Calculated properties

- ordered ZnTe₀.₅S₀.₅ in Pmc2₁: r2SCANh (remark: doubtful: it includes the strain energy of another functional's geometry) enthalpy of mixing ΔH_mix from the P63mc end members ZnS and ZnTe 47.05 meV per atom